DFT results

Q: What does rev-vdW-DF2 give for a 2D form of monoclinic GeBiSbTe4 (space group #12) (layer number N = 1)?
A: The hole effective mass (harmonic mean over directions) is 0.461 m_e.